First-principles data

tetragonal CaAgO2 (#123) was studied in HSE06, where its formation energy from the elements equals -1.4 eV per atom. orthorhombic In2STe2 (#44) was studied in r2SCAN, where its formation energy from the elements equals -0.5 eV per atom. Within PET-OMat-S (machine-learned potential), A15 V3Sb is found to have a formation energy from the elements of -0.2 eV per atom. Within r2SCAN, MoGeSi (P4/mmm) is found to have a formation energy from the elements of -0.3 eV per atom. Within PBEsol, tetragonal Ti4MoRu3 (#123) is found to have a formation energy from the elements of -0.6 eV per atom. Within PET-MAD-S 1.6 (machine-learned potential), rhombohedral CaMgS2 (#166) is found to have a formation energy from the elements of -2.1 eV per atom. Within r2SCAN+D3(BJ), hexagonal InGaSe3 (#194) is found to have a formation energy from the elements of -0.5 eV per atom. Within HSE06, orthorhombic V3CN2 (#46) (remark: doubtful: it includes the strain energy of another functional's geometry) is found to have a formation energy from the elements of -0.8 eV per atom. tetragonal Rh2ZnGe (#123) was studied in BEEF-vdW, where its formation energy from the elements equals -0.5 eV per atom. Within revTPSS, tetragonal Sn2C3 (#119) (remark: doubtful: it includes the strain energy of another functional's geometry) is found to have a formation energy from the elements of 1.1 eV per atom. Within MACE-MPA-0 (machine-learned potential), Ba2PtO4 (Cmmm) is found to have a formation energy from the elements of -1.9 eV per atom. orthorhombic Zr2PdSi2 (#71) was studied in PBEsol, where its formation energy from the elements equals -1.0 eV per atom. orthorhombic Hg3CdSeTe3 (#25) was studied in PBEsol, where its formation energy from the elements equals -0.2 eV per atom. Within LDA, CdPbF6 (R-3) is found to have a formation energy from the elements of -2.2 eV per atom. Within PBEsol, monoclinic Ac4N2Se3 (#12) is found to have a formation energy from the elements of -1.8 eV per atom. Within r2SCAN, tetragonal Hf2TaNi (#123) is found to have a formation energy from the elements of -0.2 eV per atom. Within r2SCAN, AuAsTe4 (C2/m) is found to have a formation energy from the elements of 0.0 eV per atom. ZrTa2Hf3 (P4/mmm) was studied in MS1, where its formation energy from the elements equals 0.2 eV per atom. Within SCAN, tetragonal Sc4SbS4 (#87) is found to have a formation energy from the elements of -1.9 eV per atom. Within HSE06, monoclinic Mg2Zn2SeS3 (#5) (remark: doubtful: it includes the strain energy of another functional's geometry) is found to have a formation energy from the elements of -1.2 eV per atom. orthorhombic SrSiAsP (#24) was studied in PET-OMat-S (machine-learned potential), where its formation energy from the elements equals -0.6 eV per atom. Within LDA+SOC, cubic AuAt (#216) is found to have a formation energy from the elements of 0.3 eV per atom. hexagonal CsLuO2 (#194) was studied in MACE-MPA-0 (machine-learned potential), where its formation energy from the elements equals -2.8 eV per atom. Within r2SCAN, tetragonal W2IrPt (#123) is found to have a formation energy from the elements of -0.2 eV per atom.